Computed values

ZrSb in P6_3/mmc by r2SCAN -> E_f -0.8 eV/atom